Relaxed structures from a DFT study of Zr on Si's site at the 90° Shockley partial in Si (Fd-3m)

They can include metastable forms and reference structures, such as a clean host or a free molecule. Learned potentials proposed many of the starting structures, and made any amorphous part.

The defect in the dipole's cell (Si575Zr), relaxed in r2SCAN:
576
Lattice="18.8433 -18.9121 -0.0004 21.0148 18.9121 -0.0003 0 0 15.3992" pbc="T T T"
Si 16.46 -12.989 0.044
Si 23.088 -12.982 0.046
Si 18.675 -12.199 0.039
Si 25.259 -12.14 0.041
Si 11.931 -9.853 0.031
Si 18.643 -9.839 0
Si 14.169 -9.05 -0.001
Si 9.705 -5.791 0.046
Si 31.815 -2.906 0.047
Si 30.726 5.787 0.048
Si 32.954 6.659 0.044
Si 26.256 9.045 0.002
Si 28.494 9.85 0.032
Si 15.169 12.171 0.028
Si 21.756 12.207 0.034
Si 17.347 12.992 0.031
Si 23.972 12.994 0.046
Si 21.011 -16.148 0.097
Si 16.562 -15.349 0.083
Si 7.475 -6.661 0.051
Si 9.694 -3.373 0.068
Si 5.069 -2.749 0.106
Si 35.366 2.75 0.083
Si 8.645 2.903 0.129
Si 30.742 3.363 0.052
Si 4.343 3.576 0.101
Si 17.257 15.342 0.071
Si 23.875 15.355 0.087
Si 19.43 16.157 0.088
Si 31.408 -0.624 0.238
Si 37.963 -0.397 0.173
Si 2.485 0.405 0.185
Si 35.708 0.395 0.197
Si 4.741 -0.392 0.256
Si 9.087 0.623 0.531
Si 11.356 0.633 1.426
Si 15.736 -0.394 1.694
Si 24.654 0.388 1.703
Si 13.146 -3.474 1.825
Si 19.895 -3.543 1.832
Si 26.596 -3.44 1.843
Si 15.446 -2.741 1.822
Si 22.13 -2.739 1.825
Si 22.391 -0.387 1.756
Si 17.997 0.394 1.758
Si 18.28 2.743 1.819
Si 24.964 2.731 1.834
Si 11.772 2.916 1.785
Si 20.517 3.547 1.834
Si 27.265 3.469 1.846
Si 13.986 3.603 1.804
Si 14.048 5.943 1.844
Si 15.29 -9.846 1.928
Si 21.966 -9.82 1.921
Si 28.519 -9.784 1.868
Si 17.523 -9.059 1.918
Si 24.164 -8.993 1.913
Si 30.724 -6.761 1.856
Si 17.555 -6.694 1.878
Si 24.21 -6.636 1.878
Si 13.083 -5.856 1.88
Si 19.789 -5.902 1.871
Si 26.42 -5.81 1.863
Si 28.76 -2.417 1.853
Zr 29.611 0.396 1.872
Si 20.628 5.906 1.87
Si 27.334 5.853 1.888
Si 16.256 6.705 1.866
Si 22.862 6.696 1.881
Si 9.685 6.811 1.862
Si 16.28 9.049 1.904
Si 22.898 9.059 1.918
Si 11.899 9.832 1.863
Si 25.131 9.839 1.93
Si 18.477 9.851 1.915
Si 17.701 -16.141 2.016
Si 19.898 -15.343 2.014
Si 13.084 -13.031 1.975
Si 19.795 -12.984 1.969
Si 15.315 -12.221 1.964
Si 21.994 -12.18 1.963
Si 10.813 -9.031 1.957
Si 10.826 -6.624 1.959
Si 32.908 -5.971 1.951
Si 6.319 -5.89 1.981
Si 32.85 -3.637 2.003
Si 6.247 -3.516 2.018
Si 34.996 -2.793 2.005
Si 8.466 -2.649 2.029
Si 31.954 2.643 2.032
Si 5.44 2.772 2.035
Si 34.191 3.503 2.003
Si 7.567 3.668 2.041
Si 7.508 6.001 1.97
Si 29.592 6.619 1.956
Si 29.609 9.026 1.958
Si 18.444 12.205 1.954
Si 25.109 12.212 1.965
Si 20.642 12.998 1.965
Si 20.541 15.354 2.007
Si 22.736 16.15 2.019
Si 34.627 -0.456 2.123
Si 1.416 -0.401 2.103
Si 39.023 0.41 2.094
Si 5.806 0.424 2.206
Si 32.352 0.279 2.291
Si 8.086 -0.309 2.39
Si 12.369 -0.302 3.421
Si 27.674 0.224 3.573
Si 14.662 0.409 3.594
Si 29.62 -3.692 3.673
Si 25.39 -2.779 3.733
Si 12.023 -2.646 3.742
Si 19.069 -0.401 3.691
Si 25.479 -0.436 3.713
Si 21.322 0.406 3.698
Si 14.992 2.753 3.721
Si 17.215 3.539 3.748
Si 10.772 3.766 3.736
Si 18.636 -9.847 3.847
Si 25.23 -9.81 3.839
Si 14.164 -9.056 3.849
Si 20.85 -9.052 3.839
Si 27.424 -9.029 3.793
Si 14.194 -6.672 3.809
Si 20.875 -6.698 3.801
Si 27.431 -6.707 3.774
Si 29.639 -6.004 3.765
Si 16.448 -5.905 3.798
Si 23.086 -5.897 3.794
Si 23.175 -3.551 3.757
Si 16.547 -3.54 3.754
Si 18.808 -2.753 3.755
Si 28.323 2.602 3.774
Si 21.6 2.755 3.757
Si 23.862 3.543 3.761
Si 17.321 5.896 3.787
Si 23.966 5.905 3.802
Si 10.778 6.072 3.775
Si 19.536 6.697 3.799
Si 26.222 6.668 3.817
Si 12.995 6.753 3.772
Si 12.996 9.075 3.789
Si 19.571 9.055 3.835
Si 15.196 9.842 3.83
Si 21.786 9.847 3.847
Si 21.01 -16.151 3.947
Si 16.553 -15.356 3.931
Si 16.454 -12.996 3.894
Si 23.086 -12.985 3.894
Si 18.67 -12.206 3.887
Si 25.257 -12.146 3.887
Si 11.924 -9.861 3.88
Si 7.476 -6.661 3.9
Si 9.705 -5.791 3.896
Si 9.696 -3.373 3.917
Si 35.355 2.744 3.943
Si 30.688 3.349 3.92
Si 4.342 3.573 3.949
Si 30.701 5.778 3.892
Si 32.938 6.646 3.896
Si 26.255 9.05 3.853
Si 28.494 9.85 3.882
Si 15.164 12.176 3.871
Si 21.756 12.207 3.885
Si 17.342 12.997 3.883
Si 23.972 12.994 3.895
Si 17.248 15.348 3.935
Si 23.875 15.354 3.936
Si 19.423 16.158 3.936
Si 31.766 -2.905 3.957
Si 5.07 -2.749 3.955
Si 37.93 -0.399 4.009
Si 2.484 0.403 4.034
Si 8.647 2.903 3.978
Si 4.741 -0.393 4.106
Si 35.655 0.384 4.051
Si 31.271 -0.633 4.294
Si 9.091 0.624 4.38
Si 28.978 -0.616 5.268
Si 11.358 0.633 5.276
Si 15.734 -0.393 5.546
Si 28.65 -2.912 5.624
Si 17.995 0.394 5.612
Si 11.773 2.916 5.635
Si 28.52 -9.783 5.715
Si 30.731 -6.762 5.699
Si 17.555 -6.694 5.729
Si 24.163 -6.69 5.723
Si 13.083 -5.856 5.73
Si 19.787 -5.903 5.723
Si 26.37 -5.92 5.7
Si 26.427 -3.582 5.666
Si 13.145 -3.474 5.675
Si 19.889 -3.545 5.688
Si 15.445 -2.741 5.673
Si 22.122 -2.741 5.684
Si 22.324 -0.386 5.66
Si 24.544 0.422 5.652
Si 18.279 2.743 5.67
Si 24.941 2.754 5.697
Si 20.515 3.548 5.686
Si 27.25 3.476 5.711
Si 13.987 3.603 5.655
Si 14.049 5.943 5.693
Si 20.627 5.906 5.721
Si 27.328 5.856 5.742
Si 16.257 6.706 5.715
Si 22.861 6.696 5.732
Si 9.685 6.811 5.711
Si 11.9 9.831 5.711
Si 13.088 -13.024 5.825
Si 19.787 -12.994 5.818
Si 15.315 -12.214 5.812
Si 21.984 -12.196 5.813
Si 15.292 -9.843 5.778
Si 21.947 -9.842 5.77
Si 17.524 -9.058 5.767
Si 10.812 -9.032 5.807
Si 24.143 -9.033 5.761
Si 10.826 -6.625 5.809
Si 32.915 -5.978 5.804
Si 6.321 -5.89 5.83
Si 7.508 6.001 5.818
Si 29.589 6.617 5.811
Si 29.608 9.025 5.808
Si 16.279 9.05 5.751
Si 22.898 9.059 5.768
Si 25.13 9.842 5.782
Si 18.477 9.851 5.764
Si 18.443 12.205 5.803
Si 25.109 12.213 5.815
Si 20.641 12.999 5.813
Si 17.694 -16.146 5.863
Si 19.891 -15.35 5.862
Si 32.861 -3.648 5.867
Si 6.249 -3.517 5.867
Si 34.989 -2.764 5.866
Si 8.468 -2.649 5.878
Si 1.405 -0.404 5.946
Si 39.005 0.404 5.932
Si 31.944 2.653 5.864
Si 5.441 2.772 5.884
Si 34.171 3.516 5.852
Si 7.567 3.669 5.89
Si 20.538 15.356 5.855
Si 22.735 16.148 5.867
Si 34.586 -0.423 6.002
Si 5.811 0.424 6.052
Si 8.089 -0.31 6.238
Si 32.289 0.311 6.164
Si 12.37 -0.301 7.273
Si 28.041 0.316 7.293
Si 14.662 0.41 7.448
Si 25.738 -0.398 7.471
Si 27.422 -9.042 7.646
Si 27.424 -6.723 7.629
Si 29.643 -6.046 7.623
Si 16.449 -5.903 7.649
Si 23.098 -5.886 7.644
Si 29.646 -3.742 7.586
Si 16.544 -3.54 7.607
Si 23.199 -3.53 7.608
Si 18.804 -2.753 7.61
Si 25.423 -2.741 7.587
Si 12.024 -2.645 7.593
Si 19.043 -0.4 7.561
Si 21.282 0.413 7.584
Si 28.395 2.651 7.613
Si 14.991 2.756 7.574
Si 21.592 2.76 7.615
Si 17.216 3.539 7.599
Si 23.854 3.555 7.627
Si 10.77 3.766 7.586
Si 17.321 5.895 7.636
Si 10.777 6.072 7.624
Si 12.995 6.752 7.622
Si 12.997 9.074 7.639
Si 16.456 -12.991 7.742
Si 23.084 -12.989 7.743
Si 18.671 -12.202 7.737
Si 25.256 -12.152 7.737
Si 11.929 -9.853 7.73
Si 18.638 -9.842 7.697
Si 25.226 -9.819 7.69
Si 14.168 -9.051 7.699
Si 20.853 -9.048 7.69
Si 14.195 -6.669 7.66
Si 20.883 -6.689 7.652
Si 9.706 -5.79 7.746
Si 30.717 5.791 7.746
Si 23.962 5.914 7.66
Si 19.537 6.695 7.65
Si 26.219 6.672 7.672
Si 32.948 6.66 7.746
Si 19.571 9.053 7.685
Si 26.254 9.053 7.705
Si 15.197 9.837 7.68
Si 21.787 9.845 7.698
Si 28.494 9.851 7.733
Si 15.169 12.17 7.722
Si 21.758 12.206 7.733
Si 17.343 12.999 7.732
Si 23.973 12.991 7.746
Si 21.009 -16.152 7.794
Si 16.553 -15.351 7.778
Si 7.476 -6.66 7.75
Si 9.696 -3.373 7.767
Si 31.778 -2.89 7.804
Si 5.072 -2.751 7.803
Si 35.355 2.753 7.787
Si 8.645 2.903 7.828
Si 30.725 3.377 7.763
Si 4.341 3.57 7.798
Si 17.249 15.352 7.78
Si 23.877 15.352 7.784
Si 19.425 16.159 7.786
Si 4.744 -0.393 7.949
Si 37.936 -0.397 7.861
Si 2.488 0.403 7.872
Si 35.669 0.394 7.904
Si 31.322 -0.612 8.186
Si 9.088 0.624 8.231
Si 29.067 -0.622 9.13
Si 11.355 0.634 9.126
Si 15.729 -0.393 9.404
Si 24.676 0.402 9.426
Si 26.435 -3.581 9.519
Si 13.146 -3.473 9.527
Si 19.899 -3.54 9.537
Si 28.652 -2.9 9.495
Si 15.445 -2.741 9.526
Si 22.136 -2.735 9.531
Si 22.408 -0.386 9.473
Si 17.986 0.397 9.479
Si 18.278 2.745 9.526
Si 24.969 2.747 9.536
Si 11.771 2.918 9.486
Si 20.515 3.55 9.545
Si 27.27 3.481 9.547
Si 13.984 3.608 9.507
Si 14.045 5.95 9.548
Si 15.296 -9.838 9.628
Si 21.949 -9.84 9.62
Si 28.519 -9.789 9.569
Si 17.528 -9.053 9.618
Si 24.144 -9.032 9.611
Si 30.737 -6.778 9.562
Si 17.56 -6.69 9.579
Si 24.167 -6.688 9.574
Si 13.084 -5.855 9.581
Si 19.793 -5.899 9.573
Si 26.373 -5.919 9.552
Si 20.627 5.908 9.575
Si 27.338 5.858 9.59
Si 16.256 6.702 9.564
Si 22.861 6.698 9.591
Si 9.684 6.807 9.563
Si 16.28 9.044 9.599
Si 22.898 9.06 9.622
Si 11.903 9.819 9.567
Si 18.478 9.849 9.612
Si 25.133 9.835 9.639
Si 18.446 12.203 9.649
Si 17.7 -16.142 9.709
Si 19.895 -15.347 9.71
Si 13.095 -13.018 9.674
Si 19.79 -12.991 9.667
Si 15.321 -12.209 9.662
Si 21.986 -12.194 9.662
Si 10.814 -9.028 9.657
Si 10.827 -6.623 9.66
Si 32.919 -5.982 9.652
Si 6.32 -5.891 9.681
Si 32.864 -3.651 9.713
Si 6.247 -3.517 9.717
Si 34.995 -2.763 9.713
Si 8.466 -2.649 9.728
Si 31.966 2.654 9.715
Si 5.438 2.771 9.734
Si 34.185 3.523 9.703
Si 7.565 3.667 9.74
Si 7.507 5.999 9.669
Si 29.596 6.624 9.661
Si 29.611 9.029 9.659
Si 25.11 12.209 9.669
Si 20.644 12.998 9.661
Si 20.546 15.354 9.701
Si 22.741 16.149 9.713
Si 1.424 -0.402 9.787
Si 39.037 0.411 9.767
Si 34.629 -0.416 9.864
Si 5.804 0.422 9.902
Si 32.346 0.313 10.041
Si 8.085 -0.309 10.089
Si 12.362 -0.302 11.123
Si 28.058 0.307 11.122
Si 25.762 -0.396 11.323
Si 14.652 0.411 11.298
Si 25.435 -2.738 11.44
Si 12.02 -2.646 11.442
Si 19.087 -0.4 11.4
Si 21.35 0.403 11.413
Si 14.988 2.755 11.423
Si 10.769 3.768 11.438
Si 18.643 -9.837 11.548
Si 25.227 -9.816 11.542
Si 14.171 -9.048 11.549
Si 20.858 -9.043 11.54
Si 27.423 -9.037 11.498
Si 14.199 -6.667 11.51
Si 20.889 -6.685 11.502
Si 27.428 -6.717 11.484
Si 29.648 -6.04 11.48
Si 16.454 -5.9 11.499
Si 23.104 -5.88 11.495
Si 29.657 -3.737 11.451
Si 16.554 -3.537 11.456
Si 23.21 -3.524 11.459
Si 18.818 -2.75 11.46
Si 28.411 2.64 11.452
Si 21.611 2.755 11.462
Si 17.212 3.542 11.451
Si 23.877 3.537 11.473
Si 17.318 5.898 11.488
Si 23.972 5.9 11.508
Si 10.775 6.074 11.479
Si 26.233 6.648 11.531
Si 19.534 6.699 11.501
Si 12.991 6.761 11.48
Si 12.991 9.086 11.505
Si 19.57 9.056 11.535
Si 15.2 9.829 11.528
Si 21.786 9.848 11.549
Si 21.008 -16.151 11.645
Si 16.566 -15.344 11.629
Si 16.464 -12.985 11.592
Si 23.084 -12.987 11.594
Si 18.678 -12.197 11.587
Si 25.256 -12.15 11.589
Si 11.932 -9.85 11.58
Si 7.475 -6.663 11.602
Si 9.704 -5.791 11.597
Si 9.693 -3.374 11.618
Si 35.373 2.761 11.634
Si 30.739 3.377 11.607
Si 4.341 3.571 11.649
Si 30.724 5.791 11.594
Si 32.953 6.663 11.595
Si 26.26 9.037 11.561
Si 28.495 9.848 11.585
Si 15.176 12.157 11.566
Si 21.757 12.208 11.584
Si 17.349 12.992 11.578
Si 23.972 12.994 11.596
Si 17.263 15.343 11.619
Si 23.876 15.356 11.635
Si 19.436 16.156 11.63
Si 31.793 -2.891 11.65
Si 5.07 -2.749 11.655
Si 37.99 -0.395 11.696
Si 2.482 0.403 11.729
Si 35.755 0.411 11.725
Si 8.644 2.904 11.679
Si 4.739 -0.392 11.804
Si 31.36 -0.61 12.043
Si 9.084 0.625 12.082
Si 29.09 -0.601 12.967
Si 11.351 0.633 12.977
Si 15.734 -0.394 13.243
Si 22.44 -0.388 13.332
Si 17.996 0.395 13.308
Si 24.72 0.386 13.3
Si 11.77 2.915 13.336
Si 28.518 -9.775 13.426
Si 17.565 -6.687 13.429
Si 24.174 -6.679 13.425
Si 30.721 -6.73 13.443
Si 13.083 -5.856 13.429
Si 19.8 -5.896 13.425
Si 26.379 -5.904 13.406
Si 26.452 -3.565 13.376
Si 13.145 -3.474 13.375
Si 19.913 -3.537 13.389
Si 28.672 -2.879 13.361
Si 15.445 -2.74 13.372
Si 22.155 -2.734 13.388
Si 18.28 2.744 13.37
Si 24.981 2.729 13.393
Si 27.295 3.415 13.412
Si 20.518 3.548 13.385
Si 13.984 3.604 13.355
Si 14.047 5.944 13.395
Si 20.628 5.907 13.42
Si 16.255 6.706 13.417
Si 22.863 6.694 13.433
Si 9.684 6.817 13.416
Si 11.894 9.855 13.432
Si 13.104 -13.009 13.523
Si 19.79 -12.99 13.519
Si 15.329 -12.203 13.512
Si 21.987 -12.191 13.514
Si 15.301 -9.833 13.478
Si 21.953 -9.836 13.471
Si 10.814 -9.032 13.507
Si 17.532 -9.049 13.469
Si 24.148 -9.024 13.462
Si 10.826 -6.625 13.509
Si 32.929 -6 13.493
Si 6.319 -5.89 13.531
Si 32.89 -3.682 13.539
Si 35.013 -2.776 13.547
Si 34.197 3.535 13.55
Si 27.351 5.814 13.455
Si 7.508 6.005 13.521
Si 29.599 6.611 13.511
Si 16.279 9.05 13.454
Si 29.611 9.021 13.51
Si 22.898 9.058 13.469
Si 18.478 9.85 13.464
Si 25.131 9.84 13.482
Si 18.446 12.202 13.501
Si 25.108 12.212 13.516
Si 20.643 13 13.514
Si 17.7 -16.143 13.563
Si 19.896 -15.346 13.563
Si 6.246 -3.516 13.568
Si 8.465 -2.648 13.578
Si 39.025 0.409 13.636
Si 31.989 2.657 13.552
Si 5.439 2.774 13.585
Si 7.566 3.671 13.591
Si 20.542 15.356 13.554
Si 22.738 16.15 13.567
Si 1.418 -0.4 13.651
Si 34.728 -0.421 13.653
Si 32.506 0.341 13.81
Si 5.804 0.425 13.755
Si 8.083 -0.31 13.94
Si 12.368 -0.302 14.97
Si 28.21 0.143 15.069
Si 14.661 0.409 15.143
Si 19.069 -0.401 15.237
Si 25.837 -0.412 15.197
Si 21.322 0.405 15.24
Si 27.433 -6.685 15.345
Si 16.451 -5.902 15.347
Si 23.111 -5.876 15.349
Si 16.548 -3.539 15.302
Si 23.229 -3.524 15.317
Si 18.809 -2.752 15.303
Si 25.461 -2.739 15.315
Si 12.022 -2.646 15.291
Si 14.991 2.753 15.271
Si 21.604 2.755 15.306
Si 17.215 3.54 15.297
Si 23.869 3.538 15.313
Si 10.77 3.766 15.286
Si 17.32 5.897 15.336
Si 10.776 6.072 15.326
Si 19.536 6.697 15.349
Si 12.994 6.753 15.324
Si 12.996 9.075 15.344
Si 25.234 -9.802 15.394
Si 20.859 -9.042 15.391
Si 27.426 -9.012 15.353
Si 14.197 -6.669 15.359
Si 20.894 -6.684 15.354
Si 29.628 -5.934 15.357
Si 29.62 -3.599 15.392
Si 28.435 2.588 15.351
Si 23.969 5.901 15.353
Si 26.226 6.661 15.365
Si 19.571 9.055 15.385
Si 15.197 9.838 15.384
Si 21.786 9.847 15.397
